Al<sub>4</sub>S<sub>2</sub>SeTe (No. 156), Hg atom occupying an Al lattice site (site 1 of 4), sublattice concentration 1/16 / DFT-LDA (remark: doubtful: it includes the strain energy of another functional's geometry) / substitution energy E<sub>sub</sub> 1.39 eV